Calculated properties

According to r2SCAN+rVV10, PbZnBr4 (space group I41/amd) has a hole eff. mass (ab plane) of 0.79 mₑ and a hole effective mass along [001] of 10 mₑ.
At the r2SCAN+U level, V6O11F (space group Pm) shows a principal EFG component Vzz at the F site of -8.34 ×10²¹ V/m² and a ηQ(F) of 0.67.
According to r2SCAN+rVV10, Na5NbS4Cl2 (space group Amm2) has an E_f of -1.5 eV atom⁻¹.
According to r²SCAN, hcp titanium has a Re εr at 633 nm wavelength of -1.1 and a dielectric loss factor ε″ at 633 nm wavelength of 32.
At the r2SCAN+U level, Bi4CoFe3O12 (space group P1) shows a Co–O nearest-neighbor distance of 1.86 Å, a Fe–O nearest-neighbor distance of 1.94 Å and a Bi–O nearest-neighbor distance of 2.26 Å.
At the r²SCAN level, Ag5PSe6 (space group C2/m) shows a principal EFG component Vzz at the P site of 0.40 ×10²¹ V/m² and a ηQ(P) of 0.09.
At the r²SCAN level, Sr2Pt2Sn (space group C2/c) shows an E_f of -1.0 eV atom⁻¹.
At the r²SCAN level, CaCoSn2 (space group Cmcm) shows a mean Ca Bader volume of 14.1 Å³, a mean Co Bader volume of 17.2 Å³ and a mean Sn Bader volume of 26.9 Å³.